First-principles data

Q: What does PBEsol give for BaAs (C2/m)?
A: The average volume per atom is 32.0 Å^3/atom.

Task: estimate the PBEsol result for MgAu2ZnGa (P3m1).
Answer: frequency of the lowest Γ-point optical mode (negative values denote imaginary frequencies) 61.00 cm⁻¹

Task: estimate the MACE-MPA-0 (machine-learned potential) result for ZnHg4SSeTe3 (Cm).
Answer: average volume per atom 31.9 Å^3/atom

Task: estimate the GFN1-xTB (tight binding) result for Si3C (P-3m1) (+2% uniaxial strain along [11-20]).
Answer: frequency of the lowest Γ-point optical mode (negative values denote imaginary frequencies) 56.36 cm⁻¹

Task: estimate the r2SCAN result for K2CN2 (C2/m).
Answer: ΔEf -0.65 eV/atom

Q: What does LDA give for GaAlS2Se (Cm) (+1% biaxial strain in the (100) plane, other dimensions held)?
A: The theoretical lowest direct bandgap is 1.768 eV.

Q: What does HSE06 give for BaAg2TiF8 (P2/m) (at 4 GPa)?
A: The theoretical lowest direct bandgap is 3.615 eV.

Q: What does MACE-MPA-0 (machine-learned potential) give for Au3Zn (P-6m2)?
A: The bulk modulus K is 117 GPa.